Simulation summary

SrAg2GaAl [P4/nmm]
functional: r2SCAN
states at the Fermi level: 0.49 per eV per atom

Y6BiSb3Se2 [C2/m]
functional: r²SCAN+rVV10
states at the Fermi level: 0.30 per eV per atom

Eu4Ir [I41/amd]
functional: r2SCAN
states at the Fermi level: 0.90 per eV per atom

FrOs2O6 [Fd-3m]
functional: r2SCAN
states at the Fermi level: 0.27 per eV per atom

Hf4Cu2In5 [P2/m]
functional: r2SCAN
states at the Fermi level: 0.55 per eV per atom

PtAg3Au12 [P4/mmm]
functional: r2SCAN
states at the Fermi level: 0.26 per eV per atom

Ca6Ag5Bi [Immm]
functional: r2SCAN
states at the Fermi level: 0.47 per eV per atom

Pd2Au3Bi2 [P-1]
functional: r2SCAN
states at the Fermi level: 0.39 per eV per atom

YCo2Sb2 [I4/mmm]
functional: r2SCAN
states at the Fermi level: 0.37 per eV per atom

YCoNiP2 [I-4m2]
functional: r2SCAN
states at the Fermi level: 0.36 per eV per atom

Zr2Mn3Ge [P63/mmc]
functional: r2SCAN
states at the Fermi level: 0.55 per eV per atom

Ca2Mg3Rh2 [C2/m]
functional: r2SCAN
states at the Fermi level: 0.48 per eV per atom

Ta3VRu4 [Pmmm]
functional: r2SCAN
states at the Fermi level: 0.66 per eV per atom

La3ScIn2 [Ibam]
functional: r2SCAN
states at the Fermi level: 0.59 per eV per atom

La2Pd6BSb [R-3m]
functional: r2SCAN
states at the Fermi level: 0.27 per eV per atom

LaAg6Sn6 [Immm]
functional: r2SCAN
states at the Fermi level: 0.33 per eV per atom

MgIn19 [P4/mmm]
functional: r2SCAN
states at the Fermi level: 0.41 per eV per atom

ScZrTi2As2 [I4mm]
functional: r2SCAN
states at the Fermi level: 0.38 per eV per atom

CsScAmSe5 [Cmcm]
functional: r²SCAN+rVV10
states at the Fermi level: 0.33 per eV per atom

Y2Pt2Au [P4/mbm]
functional: r2SCAN
states at the Fermi level: 0.53 per eV per atom

CaLa2As2 [P4/mbm]
functional: r²SCAN+rVV10
states at the Fermi level: 0.31 per eV per atom

Na3N [Pnma]
functional: r2SCAN
states at the Fermi level: 0.035 per eV per atom

VRhGa [P63/mmc]
functional: r2SCAN
states at the Fermi level: 0.58 per eV per atom

CrMnRuSi [F-43m]
functional: r2SCAN
states at the Fermi level: 0.53 per eV per atom